With r²SCAN+SOC, we obtain for the neutral antimony vacancy in triclinic AsSbSnSr2 in P-1, #2 (30-atom supercell, referenced to the pure elements) (remark: doubtful: it includes the strain energy of another functional's geometry) a formation energy of 1.66 eV.
Calculations on tetragonal HfIn3Sc2(101) surface in P4/mmm, #123 (9.2 Å thick film) with PBEsol yield a theoretical E_gap of 0.00 eV.
With r²SCAN, we obtain for the neutral scandium vacancy (site 1 of 2) in monoclinic AlInN6Sc4 in P2/m, #10 (supercell of 24 atoms) a theoretical largest gap near EF of 1.712 eV and a theoretical HOMO-LUMO gap of 0.000 eV.
With r²SCAN, we obtain for a phosphorus-on-antimony substitution (site 2 of 4) in rhombohedral Sb4Te3 in R-3m, #166 (on 1 of 32 sublattice sites) (remark: doubtful: it includes the strain energy of another functional's geometry) a ΔE_sub of 0.88 eV.